PBE+D3(BJ) predicts that a two-dimensional (2D) nanosheet of epsilon-indium(II) selenide (3-layer) has an electron effective mass m* of 0.14 m_0.
GGA-PBE gives the (1 1 0) face of Li2ClF (space group #123) (9.5 Å thick layer) (remark: doubtful: the cells may differ in a second way, such as a distortion that only some of them made, so their differences needn't come from the stated change) a valence band maximum below the vacuum level of 7.66 eV.
r2SCAN meta-GGA gives a neutral Hf vacancy defect (site 1 of 2) in ordered Hf0.75Zr0.25C (space group #47) (32-atom simulation cell) a DOS near E_F (about ±0.4 eV) of 0.241 states/eV per atom.
r2SCAN meta-GGA gives CdSnSiGeO7 (space group #1) an enthalpy of mixing ΔH_mix from the C2 end members CdSnGe2O7 and CdSnSi2O7 of 2.014 meV per atom.
GGA-PBEsol gives the (1 0 0) face of SrCu2S2 (space group #139) (11.2 Å thick layer) a mean nearest-neighbour distance of 2.387 angstrom, a slab thickness between the outermost nuclei of 9.868 angstrom and a minimum nearest-neighbour distance of 2.216 angstrom.
GGA-PBE gives the (0 1 0) face of ordered Cd0.75Zn0.25Se0.5Te0.5 (space group #8) (6.6 Å thick layer) an E_vac − E_CBM of 3.95 eV.
r2SCAN meta-GGA predicts that a N atom occupying an O lattice site (site 5 of 5) in ordered Mg0.2Zn0.8O (space group #8) (20% N-doped) has a lattice parameter along the a axis of 10.71 angstrom, a length of lattice vector b of 3.147 angstrom, a c lattice constant of 7.955 angstrom, an average of the 4 shortest interatomic distances from the doping site of 1.962 angstrom and a change in average atomic volume of -0.423 %.
GGA-PBE gives the (0001) face of β-trisilicon tetranitride (5.8 Å thick layer) a valence band maximum below the vacuum level of 6.19 eV.
HSE06 hybrid DFT predicts that the (11-20) face of In2GaAs3 (space group #156) (8.6 Å thick layer) has a calculated direct band gap of 1.494 eV.
In experiments on La3AgSiS7 (P63), a = 10.421 Å (hexagonal). r2SCAN meta-GGA gives La3AgSiS7 (space group #173) a lattice parameter along the a axis of 10.49 angstrom, a c lattice constant of 5.816 angstrom, a crystallographic density D_x of 4.660 g/cm3, a mean nearest-neighbour distance of 2.429 angstrom and an average distance d_avg from Si to the 4 nearest atoms of 2.129 angstrom.
GGA-PBEsol predicts that Si3GeSn2 (space group P3m1) has a ΔE_f of 0.12 eV/atom.
GGA-PBE gives CsGeCl3 (space group P21/m) (remark: doubtful: it includes the strain energy of another functional's geometry) a ΔE_f of -1.37 eV/atom.